According to DFT-HSE06, Hf4ZrTiN4O6 (Cm) has a computed band gap Eg of 3.4 eV.
According to DFT-PBEsol, monoclinic Ti₅Pt (P2/m, #10) has a computed band gap Eg of 0.0 eV.
According to DFT-HSE06, a monoclinic KHO(0 1 0) slab (P2₁/c, #14) (film thickness 3.9 Å) has a computed band gap Eg of 4.3 eV.
According to N12, the (11-20) surface of TaNbC2 (R3m) (9.3 Å film) has a computed band gap Eg of 0.0 eV.
According to DFT-PBEsol, tetragonal TaMnRh₆ (P4/mmm, #123) has a computed band gap Eg of 0.0 eV.
According to HSE06+D3, a 2D form of monoclinic AgAuCl₄ (C2/c, #15) (number of layers: 1) has a computed band gap Eg of 2.4 eV.
At the r²SCAN+D3(BJ) level, monoclinic Hf₂Mo₃Ge₄ (P2₁/c, #14) shows a computed band gap Eg of 0.0 eV.
At the DFT-HSE06 level, a rhombohedral RbTlI₂(112̄0) slab (R3m, #160) (film thickness 9.8 Å) shows a computed band gap Eg of 3.8 eV.
According to DFT-HSE06, a monoclinic NiCu₄Al₂(0 1 0) slab (Cm, #8) (film thickness 7.1 Å) has a computed band gap Eg of 0.0 eV.
At the r²SCAN+rVV10 level, InSbGeTe4 (R3m) shows a computed band gap Eg of 0.3 eV.
According to DSH, GaAl3P2As2 (Amm2) has a computed band gap Eg of 2.0 eV.
At the HSEsol level, a (110) film of Ti2MoAl (about 14 Å thick) shows a computed band gap Eg of 0.0 eV.